Calculated properties

At the r2SCAN+rVV10 level, an oxygen interstitial in ordered InAs0.25P0.75 (P-43m) (an ordered alloy) shows a nearest-neighbour distance dNN of O (neighbour: P), charge 0 of 1.59 Å.